DFT results

With DFT-r2SCAN, we obtain for ZnSc2Se4 (space group Fd-3m) a ρ_calc of 4.70 g/cm3, an E_hull (compound itself excluded from the hull) of 14 meV atom⁻¹ and an energy of cohesion of 4.44 eV/atom.
Calculations on Ni3In2Bi5 (space group P4/mmm, tetragonal) with r2SCAN+rVV10 yield a ρ_calc of 10.79 g/cm3, an E_hull (compound itself excluded from the hull) of 162 meV atom⁻¹, an energy of cohesion of 3.20 eV/atom and a DOS at EF of 0.46 per eV per atom.
Calculations on Sc3MoO6 (space group Ia-3, cubic) with r2SCAN+U yield a formation energy of -3.45 eV/atom.
Calculations on AlTiTaN4 (space group I4/mmm, tetragonal) with DFT-r2SCAN yield a V/N of 10.4 Å³/atom.
With r2SCAN+rVV10, we obtain for BiAsS3 (space group P-3m1, trigonal) a V/N of 23.5 Å³/atom.
With DFT-r2SCAN, we obtain for SrCdAlF7 (space group P21212, orthorhombic) a magnetic moment per atom of 0.00 μB per atom.
With r2SCAN+rVV10, we obtain for Cu2CSe3 (space group C2, monoclinic) a formation energy of -0.05 eV/atom.
Calculations on Hf2Se5 (space group C2/m, monoclinic) with r2SCAN+rVV10 yield a V/N of 25.6 Å³/atom.
With DFT-r2SCAN, we obtain for a (02-1)-oriented surface of LiLa3HfTiO9 (space group P1, triclinic) a surface energy γ of 1.27 J m-2.
With r2SCAN+rVV10, we obtain for NaMgPS4 (space group I-4) a G of 5 GPa and an elastic modulus (E) of 15 GPa.
Calculations on Fe4Be3Si (space group I4/mcm, tetragonal) with DFT-PBEsol yield a formation energy of -0.23 eV/atom.
With HSEsol, we obtain for (NO2)Zr2(PO4)F6 (space group I41md, tetragonal) a magnetic moment per atom of 0.00 μB per atom.
With r2SCAN+rVV10, we obtain for Ni3GaAs3 (space group Cm) a ρ_calc of 7.57 g/cm3, an E_hull (compound itself excluded from the hull) of 101 meV atom⁻¹, an energy of cohesion of 4.11 eV/atom and a DOS at EF of 0.37 per eV per atom.
Calculations on SrMn2Ge (space group P4/nmm, tetragonal) with DFT-r2SCAN yield a V/N of 21.9 Å³/atom.
With r2SCAN+rVV10, we obtain for BiGaTiS5 (space group P21/c, monoclinic) a V/N of 21.8 Å³/atom.
With DFT-r2SCAN, we obtain for Co9Si (space group Imma, orthorhombic) a maximum local magnetic moment of 2.07 Bohr magnetons, a magnetization of 1.74 T, a spin polarization ratio at the Fermi energy (absolute value) of 67 % and an E(lowest non-FM order) − E(FM) of 40 meV per magnetic atom.
Calculations on Ba2Hg6Sc3CrOs4O24 (space group R-3, rhombohedral) with r2SCAN+rVV10 yield a V/N of 12.2 Å³/atom.
Calculations on CoPd5Si3 (space group Amm2, orthorhombic) with DFT-r2SCAN yield a compression modulus of 180 GPa.
With r2SCAN+rVV10, we obtain for C21N (space group P-1, triclinic) a V/N of 8.6 Å³/atom.
Calculations on Sn3MoO6 (space group P21/c, monoclinic) with r2SCAN+rVV10 yield a ρ_calc of 6.26 g/cm3, an E_hull (compound itself excluded from the hull) of 21 meV atom⁻¹, an energy of cohesion of 5.15 eV/atom and a DOS at EF of 0.04 per eV per atom.
With DFT-HSE06, we obtain for Tl2Mg3PdO8 (space group R-3m, rhombohedral) a calculated smallest valence-to-conduction band separation at the same k-point of 2.78 eV.
With r2SCAN+U, we obtain for MnFeBO4 (space group Pnma, orthorhombic) a V/N of 9.6 Å³/atom.
With DFT-r2SCAN, we obtain for CoNi4GaTe2 (space group R-3m, rhombohedral) a magnetic moment per atom of 0.00 μB per atom.
Calculations on Mn2Al4Si5O18 (space group Cccm, orthorhombic) with r2SCAN+U yield a G of 49 GPa and an elastic modulus (E) of 131 GPa.
With r2SCAN+rVV10, we obtain for Mn2VTe5 (space group P-1, triclinic) a ρ_calc of 6.06 g/cm3, an E_hull (compound itself excluded from the hull) of 107 meV atom⁻¹, an energy of cohesion of 3.44 eV/atom and a DOS at EF of 0.37 per eV per atom.
Calculations on MgAl2SiC3 (space group Pnma) with DFT-r2SCAN yield a G of 114 GPa and an elastic modulus (E) of 276 GPa.
Calculations on a (100)-oriented surface of Zn2Co3ReAsS7 (space group P-43m, cubic) (spin-restricted) with DFT-r2SCAN yield a vacuum work function of 5.00 eV.
Calculations on Fe2SBr2 (space group P-1, triclinic) with r2SCAN+rVV10 yield a ρ_calc of 4.51 g/cm3, an E_hull (compound itself excluded from the hull) of 11 meV atom⁻¹ and an energy of cohesion of 3.80 eV/atom.
With r2SCAN+rVV10, we obtain for AlSe (space group P63/mmc, hexagonal) (spin-restricted) a ρ_calc of 3.51 g/cm3 and an energy of cohesion of 4.04 eV/atom.
With DFT-HSE06, we obtain for Mg7NiMn6O14 (space group R-3, rhombohedral) a V/N of 9.9 Å³/atom.
With r2SCAN+U, we obtain for In3MoO6 (space group R3) a compression modulus of 182 GPa.
With r2SCAN+rVV10, we obtain for a (110)-oriented surface of AlO(NO3) (space group I-4, tetragonal) an ionization potential of 8.94 eV.